First-principles data

Compound & Space group & System & Method & Remark & Result \\
\hline
La2TiRh4Si3 & C222, No. 21 & Ga_Si (5-fold site), sublattice concentration 1/9 & vdW-DF2 & - & density of states within about 0.4 eV of the Fermi level 0.715 states/eV per atom \\
La2Pt3Al4Sn & P-4m2, No. 115 & - & optPBE-vdW & - & density of states within about 0.4 eV of the Fermi level 0.595 states/eV per atom \\
VCuAl(001) surface & P4/nmm, No. 129 & film 8.4 angstroms in thickness & PBEsol+DMFT & - & largest lasting moment of a d shell in the paramagnet 0.242 μB; largest instantaneous moment of a d shell 1.901 μB; mass enhancement of the quasiparticles 1.196 \\
Ti3Si2Ge4 & C2, No. 5 & - & r²SCAN-L & - & density of states within about 0.4 eV of the Fermi level 0.441 states/eV per atom \\
SrHgO2 & R-3m & - & hybrid DFT (HSE06) & - & computed band gap 3.84 eV \\
ordered Zr0.6Ti0.4N(010) surface & Immm, No. 71 & film 6.7 angstroms in thickness & DFT (LDA) & - & work function 2.89 eV \\
Zr2Fe3Ge & P63/mmc & neutral Zr-on-Fe antisite, 36-atom cell, from the pure elements & hybrid DFT (HSE06) & doubtful: it includes the strain energy of another functional's geometry & formation energy 1.79 eV \\
MgYIr4 & F-43m, No. 216 & - & DFT (r2SCAN) & - & lattice constant a 7.435 Å \\
Y4O3 & Fmmm, No. 69 & - & DFT (r2SCAN) & - & density 5.843 g/cm³; mean distance to the nearest neighbour 2.387 Å; mean distance from O to its 6 nearest neighbours 2.418 Å \\
MgAuIn(110) surface & F-43m, No. 216 & film 9.1 angstroms in thickness & DFT (r2SCAN) & - & density of states within about 0.2 eV of the Fermi level 0.359 states/eV per atom \\
Cd3Se2Te & Fdd2 & - & hybrid DFT (HSE06) & - & lattice constant a 8.888 Å; lattice constant b 26.66 Å; lattice constant c 12.55 Å; density 5.563 g/cm³; mean distance to the nearest neighbour 2.690 Å; shortest distance between two atoms 2.657 Å \\
TaRhAl2(110) surface & P4/mmm, No. 123 & film 4.1 angstroms in thickness & hybrid DFT (HSE06) & doubtful & density of states within about 0.2 eV of the Fermi level 0.536 states/eV per atom \\
Hf6VBi2 & P31m & Cd substituting for Bi, 1 in 6 & hybrid DFT (HSE06) & - & substitution energy 0.92 eV \\
TaRu5Si4 & P4/mmm, No. 123 & - & DFT-PBEsol & doubtful & density of states within about 0.2 eV of the Fermi level 0.332 states/eV per atom \\
Y3AuZn2 & P-3m1, No. 164 & Ag_Au, sublattice concentration 1/6 & DFT-PBEsol & - & density of states within about 0.4 eV of the Fermi level 0.839 states/eV per atom \\
CuSn2As3(010) surface & Cc, No. 9 & film 6.2 angstroms in thickness & DFT (LDA) & doubtful & work function 4.97 eV \\
VIrCoAl & F-43m, No. 216 & neutral Ir_Al, 32-atom supercell & DFT (r2SCAN) & - & mean outward shift of the defect site's first shell of neighbours 0.046 Å; largest shift of a host atom 0.092 Å \\
Fe4ZnGa & C2/m & - & PET-OMat-S (machine-learned potential) & - & volume 12.3 Å³/atom \\
LiLaGe2(001) surface & Pnma, No. 62 & film 5.4 angstroms in thickness & DFT (r2SCAN) & - & mean distance to the nearest neighbour 2.695 Å; distance between the film's outermost nuclei 3.880 Å; shortest distance between two atoms 2.578 Å \\
ZrMoSeTe3 & P3m1, No. 156 & neutral V_Zr, 24 atoms per supercell, pure elements as reference & TM & doubtful: it includes the strain energy of another functional's geometry & formation energy 3.97 eV \\
ScNiSn & - & (100) film, about 10 Å thick & DFT-PBEsol & - & lattice constant a 4.318 Å; lattice constant b 7.411 Å; mean distance to the nearest neighbour 2.569 Å; height between the outermost atoms 9.850 Å \\
cesium uranyl tetrachloride (Cs2UO2Cl4) & C2/m, No. 12 & neutral V_U, 36 atoms per supercell, pure elements as reference & DFT-PBEsol & - & formation energy 13.99 eV \\
NbAsSe5 & - & 2D form & hybrid DFT (HSE06) & - & density of states within about 0.4 eV of the Fermi level 0.289 states/eV per atom \\
V3W2Mo3 & Immm & (010) surface, 10.9 Å film & DFT (LDA) & - & density of states within about 0.2 eV of the Fermi level 0.741 states/eV per atom \\